Calculated properties

compound; symmetry; theory; result
Mo2WO9; Cmmm; MACE-MPA-0 (machine-learned potential); "Hill-averaged shear modulus G_H 90.65 GPa; aggregate Young's modulus Y (VRH) 227.2 GPa; highest Γ-point phonon frequency of the simulation cell 916.0 1/cm; Poisson's ratio (Hill) 0.253; polycrystalline P-wave velocity 7.711 km s⁻¹; S-wave velocity of the polycrystalline material 4.433 km s⁻¹"
rhombohedral ordered AlIn₀.₅Ga₀.₅O₃; #146; DFT-PBEsol; "Hill-averaged shear modulus G_H 108.9 GPa; aggregate Young's modulus Y (VRH) 277.7 GPa; highest Γ-point phonon frequency of the simulation cell 689.8 1/cm; mixing enthalpy with respect to R3c AlInO₃ and R3c AlGaO₃ 15.97 meV per atom; Poisson's ratio (Hill) 0.275; polycrystalline P-wave velocity 7.834 km s⁻¹"
hexagonal ordered Ta₀.₅Nb₀.₅SeTe; #187; PBE+D3(BJ); "Hill-averaged shear modulus G_H 17.69 GPa; aggregate Young's modulus Y (VRH) 46.85 GPa; second-order elastic constant C11 85.45 GPa; second-order elastic constant C12 45.34 GPa; second-order elastic constant C13 16.85 GPa; second-order elastic constant C33 76.59 GPa"
rhombohedral LiAg₃O₂; #166; DFT-PBEsol; "Hill-averaged shear modulus G_H 2.65 GPa; aggregate Young's modulus Y (VRH) 7.86 GPa; second-order elastic constant C11 74.59 GPa; second-order elastic constant C12 68.89 GPa; second-order elastic constant C13 72.71 GPa; second-order elastic constant C33 97.15 GPa"
RbK2B2Ta3O12; Amm2; SevenNet-l3i5+D3(BJ) (machine-learned potential); "Hill-averaged shear modulus G_H 61.76 GPa; aggregate Young's modulus Y (VRH) 163.6 GPa; highest Γ-point phonon frequency of the simulation cell 1290 1/cm; mixing enthalpy with respect to P-62m K₃B₂Ta₃O₁₂ and P-62m Rb₃B₂Ta₃O₁₂ 0.219 meV per atom"
SnGeSiN4; P21/m; PET-OMat-S (machine-learned potential); "Hill-averaged shear modulus G_H 70.28 GPa; aggregate Young's modulus Y (VRH) 184.6 GPa; Poisson's ratio (Hill) 0.313; empirically estimated Vickers hardness 10.61 GPa; polycrystalline P-wave velocity 7.259 km s⁻¹; S-wave velocity of the polycrystalline material 3.786 km s⁻¹"
tetragonal K₅Ca₂P₃; #139; MACE-MPA-0+D3(BJ) (machine-learned potential); "Hill-averaged shear modulus G_H 17.42 GPa; aggregate Young's modulus Y (VRH) 43.03 GPa; second-order elastic constant C11 51.36 GPa; second-order elastic constant C12 18.44 GPa; second-order elastic constant C13 14.00 GPa; second-order elastic constant C33 48.57 GPa"
triclinic TiVP₄O₁₄; #1; MACE-MPA-0+D3(BJ) (machine-learned potential); "Hill-averaged shear modulus G_H 34.81 GPa; aggregate Young's modulus Y (VRH) 86.26 GPa; highest Γ-point phonon frequency of the simulation cell 1141 1/cm; mixing enthalpy with respect to P21 VP₂O₇ and P21 TiP₂O₇ -0.078 meV per atom; Poisson's ratio (Hill) 0.239; polycrystalline P-wave velocity 5.986 km s⁻¹"
cubic Nb₆PbSi; #200; DFT-r2SCAN; "Hill-averaged shear modulus G_H 62.74 GPa; aggregate Young's modulus Y (VRH) 168.2 GPa; Poisson's ratio (Hill) 0.340; polycrystalline P-wave velocity 5.348 km s⁻¹; S-wave velocity of the polycrystalline material 2.630 km s⁻¹; θ_D from the mean sound velocity 334.6 K"
cubic Mg₂AgAu; #225; PET-MAD-S 1.6 (machine-learned potential); "Hill-averaged shear modulus G_H 29.58 GPa; aggregate Young's modulus Y (VRH) 78.82 GPa; mixing enthalpy with respect to Pm-3m MgAg and Pm-3m MgAu -35.11 meV per atom; Poisson's ratio (Hill) 0.333"
monoclinic MgCd₂Zn₃O₆; #8; PET-OMat-S (machine-learned potential); "Hill-averaged shear modulus G_H 32.56 GPa; aggregate Young's modulus Y (VRH) 88.94 GPa"
Cd4ZnS5; Cm; PET-OMAD-S (machine-learned potential); "Hill-averaged shear modulus G_H 19.47 GPa; aggregate Young's modulus Y (VRH) 52.91 GPa; Poisson's ratio (Hill) 0.359; polycrystalline P-wave velocity 4.305 km s⁻¹; S-wave velocity of the polycrystalline material 2.021 km s⁻¹; θ_D from the mean sound velocity 236.4 K"